First-principles data

* clean TiN(100), surface Ti atom (bonded to 5 N, and to C of the adsorbate; 0.1 Å below the adsorbate-free surface's top heavy atom; one of 2 alike) beside intact adsorbed CoCp(CO)2, surface coverage 0.86 nm⁻²: r2SCAN ΔSCF on r2SCAN+rVV10 geometries (remark: its lab check passed, but had no case like this; partly dissociated, with a bond stretched by over 18%; its calibration, in a metal, may not carry over) EB(Ti 2p3/2) (EF = 0, calibrated to one experimental line) 454.85 eV
* bare C54-TiSi2(001), surface Ti atom (bonded to 8 Si, and to N of the adsorbate; level with the adsorbate-free surface's top heavy atom; one of 2 alike) beside intact adsorbed benzotriazole, coverage 0.64 per nm²: PBEsol ΔSCF on r2SCAN+rVV10 geometries (remark: its lab check passed, but had no case like this; the thin slab distorts; the surface is metastable, as it has a lower form; its calibration, in a metal, may not carry over) EB(Ti 2p3/2) (EF = 0, calibrated to one experimental line) 453.91 eV